Simulation summary

[DFT-PBEsol] ZnBa2Ca2Pd3O8 [P4/mmm]: formation energy = -1.73 eV/atom
[revPBE] ReTe2 [P63/mmc] (remark: doubtful: it includes the strain energy of another functional's geometry): formation energy = 0.19 eV/atom
[WC] SnSi2O6 [C222] (remark: doubtful: it includes the strain energy of another functional's geometry): formation energy = -2.26 eV/atom
[MACE-MPA-0 (machine-learned potential)] Li2TaNbO6 [R3], ordered R3 structure with 50% unlike-atom pairs: formation energy = -2.66 eV/atom
[DFT-PBE] Mg2Cd2Zn3Te7 [R3m]: formation energy = -0.56 eV/atom
[DFT-r2SCAN] H2SiMoO6 [R-3]: formation energy = -1.64 eV/atom
[DFT-PBE] galena (PbS) [Fm-3m]: formation energy = -0.54 eV/atom; vs experiment: formation enthalpy -100.4 kJ/mol (298 K)
[rev-vdW-DF2] GeHfO4 [P321] (remark: doubtful: it includes the strain energy of another functional's geometry): formation energy = -2.45 eV/atom